With r²SCAN+rVV10, we obtain for AuSnO(BO3) (space group Cmcm) a net magnetic moment of 0.00 μB/atom.

Calculations on MgRu5 (space group P63/mcm) with DFT-r2SCAN (remark: the magnetic order is undecided) yield a net magnetic moment of 0.00 μB/atom.